Computed values

revPBE+D3(BJ) run on InAlSe2, sheet (remark: doubtful) finished: ionization energy = 6.0 eV
GGA-PBE run on Pd (Fm-3m), Ag substituting for Pd, 1 in 27 finished: a-axis length = 3.946 Å, mean dopant–neighbour distance over the 12 closest atoms = 2.797 Å, per-atom volume change ΔV/V0 = 0.532 %
r²SCAN run on vacancy-ordered double perovskite Rb2SnBr6 (Fm-3m), (111) surface plane, d_slab = 6.1 Å finished: average nearest-neighbor distance = 2.834 Å, slab thickness between the outermost nuclei = 3.034 Å, minimum nearest-neighbour distance = 2.628 Å
GGA-PBEsol run on CoNiGeSi (P21), (100) surface, 4.5 Å film finished: WF = 4.7 eV
HSE06@PBE run on ordered In0.5Ga0.25Al0.25N (P3m1), (11-20) surface plane, d_slab = 5.1 Å finished: ionization energy = 6.0 eV
GGA-PBEsol run on CoTe (P63/mmc), (10-10) surface plane, d_slab = 10.0 Å finished: E_surf = 0.7 J m-2
HSE run on ordered Sn0.5Si0.5O2 (C2221), Sb incorporated on the Sn sublattice, sublattice concentration 1/4 finished: calculated widest DOS gap near the Fermi level EF = 1.857 eV, calculated energy gap between occupied and unoccupied states = 1.852 eV, net magnetic moment of the simulation cell (spin only) = 1 μB, largest local spin magnetic moment μ_spin = 0.238 μB
PET-OMAD-S+D3(BJ) (machine-learned potential) run on ordered In0.25Ga0.75Se0.75S0.25 (P3m1), Sn incorporated on the In sublattice, sublattice concentration 1/4 finished: substitution energy = 0.5 eV